First-principles data

Formula & Symmetry & Case & Theory & Remark & Result & experiment \\
\hline
Cs$_2$Cu$_7$Se$_6$ & C222 & - & r2SCAN & - & volume per atom 22 Å^3/atom & - \\
RaAu$_2$ & P6/mmm & - & PBE & - & volume per atom 31 Å^3/atom & - \\
MgSnO$_3$ & Pnma & - & r2SCAN & - & volume per atom 11 Å^3/atom & - \\
Si: the Si(001) surface with 6 F added, structure f66d45 & - & - & our DFT code (PBEsol) & - & energy relative to the initial configuration -2.84 eV & - \\
NdTmS$_3$ & Cmcm & - & r2SCAN & - & ΔH$_f$ -2.4 eV per atom & - \\
CaRuSi & P4/nmm & - & r²SCAN+rVV10 & - & density ρ 4.74 g/cc; energy of cohesion 5.28 eV per atom; density of states at the Fermi level 0.34 per eV per atom & - \\
ZrTiAs & I4/mmm & - & r²SCAN+rVV10 & - & volume per atom 18 Å^3/atom & - \\
CdTe doped to 10^17 cm⁻³ with lithium and grown at 700 °C with the anion chemical potential a fraction 1 of the way from the anion-poor to the anion-rich limit & - & - & VASP (PBEsol) & - & log₁₀ of the free-hole density n$_h$ in cm⁻³ 17.80; log10 of the number of compensating elementary charges per cm³ 14.39; log10 of the solubility limit in cm⁻³ 20.90; μ − μ$_{sat}$ -0.872 eV & - \\
1T-NiTe$_2$ & P-3m1 & - & PBE & - & ΔH$_f$ -0.2 eV per atom & formation enthalpy -0.304 eV/atom (298 K) \\
La3Ac & Pm-3m & (111) surface & PBE & - & E$_{vac}$ − E$_F$ 3.1 eV & - \\
LaPdSn & Pnma & - & r²SCAN+rVV10 & - & density ρ 8.33 g/cc; energy relative to competing phases 18 meV per atom; energy of cohesion 5.03 eV per atom; density of states at the Fermi level 0.79 per eV per atom & - \\
NaBa$_3$Nd$_8$Pd$_4$O$_{20}$ & I4 & - & r2SCAN & 4f levels left out & computed E$_{gap}$ 0.0 eV & - \\
tetragonal LaOCl & P4/nmm & ion: Cu, by: interstitial, directions: 1 & r²SCAN (on a learned potential's structures, which DFT didn't relax again where its forces were small, with any size correction from that potential's own relaxations) & - & migration energy of interstitial copper 0.94 eV & - \\
BAs doped to 10^19.75 cm⁻³ with germanium and grown at 800 °C with the anion chemical potential a fraction 1 of the way from the anion-poor to the anion-rich limit & - & - & our DFT code (r²SCAN) & in holes, at the solubility limit & log10 of the doping limit in cm⁻³ 18.12 & - \\
TmRuSi & P4/nmm & - & r2SCAN & - & density ρ 8.92 g/cc; energy relative to competing phases 18 meV per atom; density of states at the Fermi level 0.54 per eV per atom & - \\
SrMgS2 & R-3m & - & r2SCAN & - & shear modulus 37 GPa; Young's modulus of elasticity 92 GPa & - \\
(0001) surface of osmium strained by +2% and held at 25 °C under a pressure of 1000 Pa & - & - & RPBE & - & minimum exchange energy with the second layer 0.00 eV; barrier for the reaction of atomic oxygen with atomic hydrogen 1.67 eV; barrier for the reaction of OH with atomic hydrogen 0.86 eV & - \\
Ra$_2$ScRh$_3$ & Immm & (001)-oriented surface & r2SCAN & - & γ$_{surf}$ 0.1 J/m2 & - \\
ScAlO$_3$ & P6$_3$/mmc & - & DD-r²SCANH & - & computed E$_{gap}$ 7.3 eV & - \\
SrB$_2$C$_2$ & P4/mbm & (001)-oriented surface, alternative termination & r2SCAN & - & γ$_{surf}$ 1.7 J/m2 & - \\
YCCl & C2/m & - & r²SCAN+rVV10 & - & ΔH$_f$ -1.5 eV per atom & - \\
Cs2Li3InO4 & Ibam & - & an optimally tuned hybrid (PBE-based, with a spin-orbit correction) & - & computed E$_g$^dir − E$_g$ (optimally tuned hybrid) 0.00 eV & - \\
CuGaO2, doped with 10^20.48 cm⁻³ Mg, grown at 870 °C with anion share 0.57 and copper share 1 & - & - & our DFT code (r²SCAN) & - & log10 of the number of compensating elementary charges per cm³ 14.15 & - \\
Hf2Pd5Au & P4/mmm & - & r2SCAN & - & volume per atom 16 Å^3/atom & - \\